DFT results

MACE-MPA-0 (machine-learned potential) predicts that a neutral gallium vacancy defect (VGa) (site 3 of 4) in rhombohedral Ga$_4$AlAs$_5$ (R3m) (vs. pure elements, 30 atoms/cell) has a ΔE$_f$ of 2.7 eV. PET-OMat-S (machine-learned potential) gives a neutral Pt vacancy in MgPtO2 (R-3m) (28-atom cell, from the pure elements) a ΔE$_f$ of 3.5 eV. DFT (r2SCAN) gives neutral antisite nickel on the copper sublattice (NiCu) in L10 NiCu (in the nickel-rich limit, using a cell of 32 atoms) (remark: doubtful: it includes the strain energy of another functional's geometry) a ΔE$_f$ of -0.1 eV. DFT (LDA) predicts that a neutral antimony vacancy defect (VSb) in a sheet of SnBiSbS$_4$ (vs. pure elements, 28 atoms/cell) (remark: doubtful) has a ΔE$_f$ of 1.9 eV. DFT (LDA) predicts that a neutral P vacancy (next to 4 Al) in In3Al3P2Sb4 (P3m1) (36-atom cell, from the pure elements) (remark: doubtful: it includes the strain energy of another functional's geometry) has a ΔE$_f$ of 3.1 eV. DFT (r2SCAN) gives a neutral oxygen vacancy defect (VO) in corundum-type gallium sesquioxide (in the oxygen-rich limit, using a cell of 40 atoms) a ΔE$_f$ of 5.2 eV. PET-OMAD-S (machine-learned potential) predicts that a neutral selenium antisite on the tellurium site (Se_Te) in Ge3SSeTe (Cm) (24-atom cell, chemical potentials of the pure elements) has a ΔE$_f$ of -0.3 eV. DFT-PBEsol gives a neutral Hg vacancy in HgZnS2 (R3m) (28-atom cell, from the pure elements) a ΔE$_f$ of 2.2 eV. DFT-PBEsol gives a neutral oxygen vacancy defect (VO) (site 2 of 3) in orthorhombic SnSi$_3$O$_8$ (Immm) (vs. pure elements, 48 atoms/cell) a ΔE$_f$ of 6.4 eV. PET-OMat-S (machine-learned potential) predicts that a neutral tin interstitial (Sn$_{i}$) in monoclinic K$_5$SnAs$_3$ (P2$_1$/c) (vs. pure elements, 36 atoms/cell) has a ΔE$_f$ of 1.2 eV. PET-OMat-S (machine-learned potential) predicts that a neutral hafnium vacancy defect (VHf) in vacancy-ordered double perovskite cesium hexaiodohafnate (vs. pure elements, 36 atoms/cell) has a ΔE$_f$ of 6.8 eV. DFT (r2SCAN) gives a neutral C vacancy in RuC2 (Pmmn) (24-atom cell, Ru-rich) a ΔE$_f$ of 2.8 eV. DFT-PBEsol predicts that a neutral titanium vacancy defect (VTi) in monoclinic TiNbMoSi$_6$ (P2) (vs. pure elements, 36 atoms/cell) has a ΔE$_f$ of 3.8 eV. DFT-PBEsol gives a neutral Li interstitial in GaAlP2 (R3m) (32-atom cell, from the pure elements) a ΔE$_f$ of 0.3 eV. DFT (LDA) gives a neutral selenium vacancy defect (VSe) (site 2 of 3) in trigonal Pt$_2$SSe$_3$ (P3m1) (vs. pure elements, 24 atoms/cell) (remark: doubtful: it includes the strain energy of another functional's geometry) a ΔE$_f$ of 2.1 eV. PET-OMat-S (machine-learned potential) predicts that a neutral titanium vacancy defect (VTi) (site 2 of 2) in tetragonal HfTi$_3$O$_8$ (P$\bar{4}$m2) (vs. pure elements, 48 atoms/cell) has a ΔE$_f$ of 14.7 eV. DFT-PBEsol predicts that a neutral arsenic vacancy defect (VAs) in monoclinic Al$_2$PAs (Cm) (biaxially strained by -3.6% in the (11$\bar{2}$0) plane ({110} in cubic notation), cell of 36 atoms, elemental reference states) has a ΔE$_f$ of 3.1 eV. DFT-PBEsol predicts that a neutral scandium vacancy defect (VSc) (site 2 of 2) in monoclinic YSc$_4$N$_5$ (C2/m) (vs. pure elements, 30 atoms/cell) has a ΔE$_f$ of 9.6 eV. DFT (LDA) predicts that a neutral oxygen vacancy defect (VO) (site 2 of 3) in θ-aluminum(III) oxide (in the oxygen-rich limit, using a cell of 30 atoms) (remark: doubtful: it includes the strain energy of another functional's geometry) has a ΔE$_f$ of 6.8 eV. DFT-PBEsol gives a neutral silicon vacancy defect (VSi) (site 1 of 5) in trigonal SnSi$_5$C$_6$ (P3m1) (vs. pure elements, 48 atoms/cell) a ΔE$_f$ of 7.0 eV. rev-vdW-DF2 predicts that a neutral Sn-on-S antisite (site 1 of 4) in NbW2SnS8 (P-6m2) (36-atom cell, from the pure elements) has a ΔE$_f$ of 2.9 eV. DFT-PBEsol gives neutral oxygen at an interstitial site (O$_{i}$) in tetragonal Ni$_2$NH (P$\bar{4}$m2) (vs. pure elements, 32 atoms/cell) a ΔE$_f$ of 3.1 eV. DFT (LDA) predicts that a neutral N vacancy (site 8 of 8) in GeSi2N4 (Pm) (28-atom cell, from the pure elements) (remark: doubtful: it includes the strain energy of another functional's geometry) has a ΔE$_f$ of 5.1 eV. SevenNet-l3i5+D3(BJ) (machine-learned potential) gives a neutral molybdenum vacancy defect (VMo) (site 1 of 4) in trigonal Mo$_4$SSe$_7$ (P3m1) (vs. pure elements, 36 atoms/cell) a ΔE$_f$ of 3.6 eV.